First-principles data

Calculations on W replacing Al (WAl) (site 1 of 4) in kyanite (Al₂SiO₅) (P1̄, #2) (1 in 8) with LAK (remark: doubtful: it includes the strain energy of another functional's geometry) yield an energy of substitution of 6.42 eV. Calculations on V₈Pt (I4/mmm, #139) with GGA-PBEsol yield a lowest zone-centre optic mode frequency (negative when imaginary) of 129.7 1/cm. Calculations on Lu replacing Sr (LuSr) in scheelite SrWO₄ (I4₁/a, #88) (10% Lu) with MS-PBEl yield a calculated maximum gap around the Fermi energy of 4.457 eV and a calculated HOMO-LUMO gap of 0.000 eV. Calculations on Ga3AlAs3Sb (R3m) with GGA-PBEsol yield a C44 of 33.16 GPa, a νH of 0.260, an empirical Vickers hardness estimate of 5.547 GPa, an aggregate compressional wave velocity VP of 4.758 km s⁻¹, a transverse sound velocity vt of the polycrystalline aggregate of 2.711 km s⁻¹ and a θD from elastic constants of 310.2 K. Calculations on Cr₅Fe₃ (Cmmm, #65) with LDA yield a calculated band gap Eg of 0.00 eV. With PET-MAD-S 1.6 (machine-learned potential), we obtain for a sheet of Ta2W3S8Se2 (Cm) (1 layer) (remark: doubtful: it includes the strain energy of another functional's geometry) a formation energy of -0.98 eV per atom. With GGA-PBEsol, we obtain for the (11-20) surface of CdAlSbSe (R3m) (6.5 Å film) a CBM depth below vacuum of 4.37 eV. With GGA-PBEsol, we obtain for the (010) facet of PtPdSi₂ (P2₁/m, #11) (3.6 Å film) a surface energy per unit area of 1.44 J/m^2.